TaI5 adsorbed on Al-terminated Al3Ta(110) precovered with 17.2 H per nm², 1.4 nm² cell
functional: rev-vdW-DF2
remark: this method missed its lab check on clean surfaces; the surface itself rearranges; it may split as it lands; the search may have missed a lower arrangement of the layer; may include a further rebuilding of the surface
adsorption energy, with more negative values meaning stronger binding: -1.90 eV

Me-amd adsorbed on Si-terminated NiSi2(111) precovered with 15.6 Si per nm², 1.15 nm² cell, Me-amd: N,N'-dimethylacetamidinate
functional: RPBE//rev-vdW-DF2
remark: the same calculation in rev-vdW-DF2 missed its lab check on clean surfaces; the surface itself rearranges; the layer rearranges into a lower form than its reference
formation energy E<sub>f</sub> with respect to gaseous CH<sub>4</sub>, NH<sub>3</sub> and H<sub>2</sub>: 4.59 eV

the reaction Al(acac)(CH3)* → Al(acac)* + CH3* on Pt(111), acac: acetylacetonate
functional: RPBE//rev-vdW-DF2
remark: the top lies below the separated reactants or products
activation energy from the adsorbed reactant: -0.01 eV

pristine (10-10)-oriented slab of wurtzite-phase ZnO, Si atom (in SiH3; bonded to 3 H, and to O of the surface) of reacted SiH4 (split into SiH3 (on O) and H (on Zn)), adsorbed at an areal density of 0.75/nm²
functional: PBEsol ΔSCF on r²SCAN+rVV10 geometries
remark: not checked against measurements; other products may be lower
ΔBE(Si 2p3/2) vs. gas-phase SiH<sub>4</sub> (reference Si bonded to 4 H): -0.53 eV

the reaction SiH3Cl* → SiH3* + Cl* on Si-terminated MnP-type RhSi(011) (axes b < a < c) precovered with 12.6 Si per nm², 1.58 nm² cell
functional: r²SCAN+rVV10//rev-vdW-DF2
remark: the same calculation in rev-vdW-DF2 missed its lab check on clean surfaces' barriers; the surface itself rearranges; the search may have missed a lower arrangement of the layer
reverse E<sub>a</sub> relative to isolated adsorbed products: 1.34 eV

In (I4/mmm), bct structure, shear on the (011) plane in the [100] direction, remaining stresses relaxed to zero
functional: PBEsol
remark: in r2SCAN the structure is unstable, or nearly so, even before it's strained; so low a stress is rough, and there may be a later peak; past the peak, where the crystal may have given way
Cauchy shear stress τ under 3.9% shear deformation: 0.14 GPa

distorted, bare (100) slab of cubic TaN, surface N atom (bonded to 4 Ta, and to Si of the adsorbate; 0.2 Å above the adsorbate-free surface's top heavy atom) beside intact adsorbed SiH(NMe2)3, adsorbed at an areal density of 0.65/nm²
functional: r²SCAN ΔSCF on r²SCAN+rVV10 geometries
remark: its lab check passed, but had no case like this; the thin slab distorts; the surface is metastable, as it has a lower form; the slab is probably too thin, so it may be 0.4 eV off
N 1s binding energy (referenced to the Fermi level, calibrated to one measured line): 398.06 eV
binding energy offset of the nitrogen 1s photoemission peak from the substrate's own peak: -0.37 eV
initial-state contribution to the N 1s core-level shift relative to the substrate peak: -0.63 eV
N 1s core-level shift from the substrate line (final-state part only): 0.26 eV

silicon vacancy near the interface of HfO<sub>2</sub>/SiO<sub>2</sub> on the (001) surface of Si, interface 1: upper (001) face of Si next to SiO<sub>2</sub>, distance into Si: 7.2 Å, site coordination: 4 Si
functional: HISS
remark: one site in one model; a nearby site is lower; a lower state of another sort isn't counted; the defect moves or rebonds away from this site; the same calculation in HSE06 missed its lab check
effective correlation energy U_eff at charge state 0: 0.14 eV
effective correlation energy U_eff at charge state -1: 0.65 eV

HfZrO4 (Pc), Y on Hf's site next to Y on Zr's site, an ordered alloy, in its lowest form at each charge
functional: HSE06
remark: the pair may not be bound; its two charges lie on unlike sites or axes; not checked against measurements
Fermi level above E<sub>V</sub> at which the stable charge state changes between 0 and -2, for a hydrostatic volume change of -1.5%: 0.895 eV
Fermi level above E<sub>V</sub> at which the stable charge state changes between 0 and -2, for a hydrostatic volume change of +1.5%: 0.956 eV
CTL (0/-2) referenced to the valence band edge, -2% in-plane biaxial strain on (001): 0.904 eV
CTL (0/-2) referenced to the valence band edge, +2% in-plane biaxial strain on (001): 0.949 eV
CTL (0/-2) referenced to the valence band edge at -1% strain, uniaxial loading along [100]: 0.926 eV
CTL (0/-2) referenced to the valence band edge at +1% strain, uniaxial loading along [100]: 0.922 eV

amorphous In-Zn oxide (In:Zn = 1:2), In atom (with a share of the trapped electrons; neighbours O at 2.08, 2.19 and 2.26 Å; nearest metal Zn at 2.62 Å; 3.16 Å from the defect) at interstitial H (charge -1; as a hydroxyl; nearest metals Zn at 2.4 Å, Zn at 2.5 Å, Zn at 2.5 Å, Zn at 2.5 Å and In at 3.1 Å)
functional: r²SCAN ΔSCF
remark: not checked against measurements; a learned potential made the glass; it may ionize in a larger cell; metals trap two of the electrons, and in HSE06 such forms are almost never as stable as charge +1; includes a lasting rearrangement of the glass; without the cell's charged background, about 0.2 eV higher per unit of positive charge
In 3d binding energy relative to the average for indium in the defect-free film: -0.49 eV

α-cristobalite SiO2(101) with 4.9 single silanols per nm², band of the O-H stretch of weakly hydrogen-bonded OH bonded to Hf and Si (one mode per cell) at the reacting site after the step O-HfBr3* + NH3 → O-HfBr2(NH2)* + HBr (earlier: HfBr4 binds at O-H and loses Br as HBr), 1.6 nm² cell
functional: rev-vdW-DF2
remark: not checked against measurements; the product may have lower forms
absolute IR intensity A per cell (E-field perpendicular to the surface): 14 km/mol

bare NiSi(010), in the setting Pnma, whose b is the shortest axis, recoil ejection of Si from the surface, kick along the outward normal to the Si atom, which has 4 Si-Ni and 1 Si-Si bonds to the surface and lies 0.01 Å below the highest atom, 1.13 nm² cell at 0 K, one trajectory after a recoil of 7.208 eV
functional: r²SCAN molecular dynamics
normal component of the Si kinetic energy after 7.75 fs: 6.72 eV
normal component of the Si kinetic energy after 15.96 fs: 5.65 eV
normal component of the Si kinetic energy after 23.47 fs: 4.54 eV
normal component of the Si kinetic energy after 33.77 fs: 3.18 eV
normal component of the Si kinetic energy after 45.98 fs: 2.09 eV
normal component of the Si kinetic energy after 60.39 fs: 1.36 eV

beta-Ga<sub>2</sub>O<sub>3</sub> (C2/m), defect pair of substitutional Si on the Ga site and a vacant Ga site, q = -2 e, Ga site (CN = 4), 1̄ (Ci) site symmetry, approximately C2h
functional: RPBE at r²SCAN's lattice
mean Si–O distance (defect Si to 2 O neighbours): 1.766 Å

SiH(SiH<sub>3</sub>)<sub>2</sub>-H + H<sub>2</sub>O<sub>2</sub> reaction (aqueous Si-H oxidation, cluster model of Si), no supplementary explicit waters, 1 mol·L⁻¹ etchant, one-step oxidation pathway
functional: ωB97M-V/SMD//B3LYP-D4
remark: this method missed its lab check
ΔG of the reactant complex vs. separated reactants (25 °C): 24.6 kJ/mol
free-energy barrier from the separated reactants for formation of the Si–O and H–O bonds with cleavage of the Si–H and O–O bonds at 25 °C: 168.5 kJ/mol
relative free energy of the product complex (PC) at 25 °C, with the sum of the isolated reactants set to zero: -393.5 kJ/mol

the reaction SiBrCH3* → CH3* + SiBr* on W(110)
functional: rev-vdW-DF2
remark: not checked against measurements
ΔE of reaction with adsorbates at infinite separation: -3.31 eV

single interstitial Ir atom in a-Hf<sub>2</sub>Si<sub>2</sub>O<sub>5</sub>N<sub>2</sub>, q = -1, E<sub>F</sub> = E<sub>g</sub>/2 above the VBM, average of the lowest-energy sites of all cells
functional: PBEsol on r²SCAN geometries
remark: not checked against measurements; a learned potential made the glass
E<sub>sol</sub> (ref. bulk Ir): 2.81 eV
E<sub>sol</sub> vs. isolated Ir atom: -5.56 eV

amorphous oxide with a metal composition of In:Ga:Zn = 3:1:2, O atom (bonded to 3 In and 1 Ga; 3.24 Å from the defect) at interstitial H (charge +1; as a hydroxyl; nearest metals Ga at 2.3 Å, In at 2.7 Å, In at 2.7 Å, In at 2.9 Å and In at 2.9 Å)
functional: r2SCAN
remark: not checked against measurements; a learned potential made the glass; includes a lasting rearrangement of the glass; without the cell's charged background, about 0.2 eV higher per unit of positive charge; with the core hole its sign may differ
ΔE<sub>B</sub>(O 1s, initial state) with respect to the pristine-film O average: 0.33 eV
initial-state O 1s core-level binding energy shift relative to the same atom in the defect-free structure: -0.54 eV

wurtzite GaN (P6<sub>3</sub>mc), defect pair of substitutional As on the N site and substitutional Fe on the Ga site, charge +2, spin 5/2, about Cs symmetry, nucleus: Fe with 3 N at 1.91 Å and 1 As at 2.32 Å, part of the defect and with the most spin
functional: DD-PBE0 on HSE06 geometries
remark: transition-metal guests' couplings missed their lab check; a state with opposed spins is lower; not HSE06's ground state; the orbital term is left out, and may be large
⁵⁷Fe isotropic HFC constant: -8.83 MHz
iron-57 axial hyperfine constant (A∥ − A<sub>iso</sub>)/2: -2.43 MHz

rutile SnO<sub>2</sub> (P4<sub>2</sub>/mnm), substitutional C on the O site, net magnetization 0 μB (q = +6), 1 μB (q = +5)
functional: HISS
remark: it has rearranged away from the named sites; the same atoms are lower as another defect; one charge is never the lowest (negative U); an unsure charge correction
mass-weighted structural difference ΔQ = (Σ m<sub>i</sub> ΔR_i²)^½ between charge states +6 and +5: 3.44 amu^½ Å
largest atom displacement on changing charge state, +6/+5: 0.18 Å

amorphous Ga-Zn oxide (Ga:Zn = 1:5), O atom (neighbours Zn at 1.89 Å (which has 4 O), Ga at 1.90 Å (5 O), Zn at 1.94 Å (4 O); 3.5 Å from the defect) at an O vacancy (charge 0; the missing O was bonded to 1 Ga and 3 Zn; nearest metals Zn at 1.6 Å, Ga at 1.6 Å, Zn at 2.4 Å, Zn at 2.4 Å and Ga at 3.2 Å), 1 eV broadening, energy scale calibrated to ZnO's measured peak
functional: r²SCAN with a full core hole
remark: such values missed their lab check; a learned potential made the glass
oxygen K-edge XAS onset (0.25 Mb cross-section threshold): 531.75 eV
O K-edge XAS intensity-weighted average energy (IWAE, 528–548 eV): 538.86 eV
O K-edge XANES peak energy (peak 1 of 4): 534.7 eV
position of the 2nd of 4 oxygen K-edge absorption peaks: 538.4 eV
energy of the 3rd of 4 peaks in the O K-edge XAS spectrum: 542.6 eV
E<sub>peak</sub> (O K-edge XAS, peak 4 of 4): 547.4 eV

Ru(0001), with a quarter layer of O in hcp hollows (2×2), band of the antisymmetric Ru-O stretch of O bonded to three Ru and Si (one mode per cell) at the reacting site after the step SiMe3(NMe2) → SiMe3* + NMe2*, slab model with a cell area of 1.0 nm²
functional: r²SCAN+rVV10
remark: such values missed their lab check in r2SCAN+rVV10; the product may have lower forms
harmonic frequency: 330 cm⁻¹
ω<sub>harm</sub> (D in place of H): 313 cm⁻¹

amorphous oxide with a metal composition of In:Ga:Zn = 4:1:1, O atom (bonded to 3 In and 1 Ga; 3.70 Å from the defect) at an O vacancy holding one H (charge -1; as H on metal; the missing O was bonded to 3 In and 1 Zn; nearest metals In at 1.9 Å, Zn at 2.2 Å, In at 2.3 Å, In at 2.5 Å and Ga at 3.2 Å)
functional: LAK on r²SCAN geometries
remark: such values missed their lab check; a learned potential made the glass; it may ionize in a larger cell; metals trap two of the electrons, and in HSE06 such forms are almost never as stable as charge +1
¹⁷O quadrupole coupling constant (C_Q): 2.31 MHz

amorphous oxide with a metal composition of In:Ga:Zn = 1:4:1, Ga atom (bonded to 4 O at 1.83 to 1.89 Å) (the higher in coupling of 2 such), pristine structure from quench run 4
functional: LAK on r²SCAN geometries
remark: such values missed their lab check; a learned potential made the glass
⁷¹Ga QCC (C_Q): 16.1 MHz

bare In<sub>0.5</sub>Ga<sub>0.5</sub>As (110) substrate, N atom (bonded to 2 C and Si, and to In of the surface) of intact adsorbed SiMe3(NMe2), adsorbed at an areal density of 0.69/nm²
functional: r²SCAN on r²SCAN+rVV10 geometries
remark: the alloy is an ordered stand-in
initial-state Bader charge of N (no core hole): -1.46 e
Bader charge of N with the core hole (hole charge included): -1.31 e
adsorbate's uptake of Bader electrons in response to core ionisation (overstates the charge transfer): 0.23

gas-phase protolysis Rh(CH2CHCHCH2)Cp + HCl → Rh(CH<sub>2</sub>CHCHCH<sub>2</sub>)Cl + CpH
functional: PW6B95-D3(BJ)//ωB97X-D3(BJ)
remark: the same calculation in ωB97M-V missed its lab check on activation energies; part of the path wasn't followed, so the barrier may be higher
ΔH‡(298 K) relative to separated reactants on the singlet surface: 97.9 kJ/mol

V_N near the Si<sub>3</sub>N<sub>4</sub>/Al<sub>0.25</sub>Ga<sub>0.75</sub>N interface on the polar faces of Al<sub>0.25</sub>Ga<sub>0.75</sub>N, a-Si<sub>3</sub>N<sub>4</sub>, 1.5 Å from interface 1 on metal-polar Al<sub>0.25</sub>Ga<sub>0.75</sub>N(0001), 1 Ga + 2 Si nearest neighbours
functional: HSE06
remark: one site in one model; shallow levels aren't counted; the defect moves or rebonds away from this site
equilibrium charge state with E<sub>F</sub> = E<sub>VBM</sub> of Al<sub>0.25</sub>Ga<sub>0.75</sub>N: 1 e
most stable defect charge when the Fermi energy is at the bottom of the Al<sub>0.25</sub>Ga<sub>0.75</sub>N conduction band: -1 e

CoCl adsorbed on Si-terminated CoSi2(111) precovered with 3.6 N(CH3)2 per nm², 1.12 nm² cell
functional: r²SCAN+rVV10//rev-vdW-DF2
remark: the same calculation in rev-vdW-DF2 missed its lab check on clean surfaces
energy of formation from Co(s), HCl(g) and H<sub>2</sub>(g): -1.54 eV
coverage-induced change in adsorption energy from the clean surface (positive if weaker): -0.49 eV

m-ZrO<sub>2</sub>, substitutional As on the O site, O site with Zr coordination number 3 and average bond distance 2.09 Å, supercell moment 0 μB for charge +3, 1 μB for charge +2, metastable atomic arrangement for charge +3
functional: r2SCAN
remark: it has rearranged away from the named sites; one charge is never the lowest (negative U); such barriers missed their lab check, and real ones can be far lower
classical barrier for electron capture at charge state +3 (configuration-coordinate diagram): 0.33 eV
Marcus barrier for conduction-band electron capture by the +3 charge state: 0.10 eV

the reaction Cu(Cp)* → Cu* + (Cp)* on Al/Cu-terminated η2-CuAl(001) (axes b < c < a)
functional: RPBE//rev-vdW-DF2
remark: this method puts whole depositions too far uphill
ΔE of reaction with adsorbates at infinite separation: 0.24 eV

Ge(111) with a full layer of H, one on each top Ge atom, etch step (*Ge)3Ge(CH3) + HCl(g) → (*Ge)2GeCl(CH3) + *GeH (HCl breaking the Ge-Ge back bond), in-plane supercell area: 1.25 nm2
functional: r²SCAN+rVV10
germanium-chlorine distance in the transition-state geometry, for the bond that forms: 3.07 Å
germanium-hydrogen distance in the transition-state geometry, for the bond that forms: 1.76 Å
chlorine-hydrogen distance in the transition-state geometry, for the bond that breaks: 2.03 Å
Ge-Ge interatomic distance at the saddle point, a bond the reaction breaks: 2.93 Å
lower bound on the imaginary-mode wavenumber of the transition state: 385 cm⁻¹

an O vacancy near the interface of Si2N2O on Si(001), 1.8 Å into the amorphous Si2N2O from interface 2, at a site bonded to 2 Si
functional: HSE06
remark: one site in one model; shallow levels aren't counted; the defect moves or rebonds away from this site; its rebonding leaves an atom further out short of a bond
most stable defect charge state with the Fermi energy at the top of the silicon valence band: 1 e

HfC (Fm-3m), gold impurity atoms dissolved, chemical potentials bounded by the elemental phases or spontaneous vacancy formation, competing compounds not considered
functional: PBEsol on r²SCAN geometries
remark: the same calculation in r2SCAN missed its lab check; this route is in doubt
equilibrium activation energy Q for diffusion via Hf vacancies in the Hf-rich limit, measured from its lowest-energy site: 12.92 eV
Q (V_Hf mechanism, equilibrium, C-rich, from the most stable site): 9.27 eV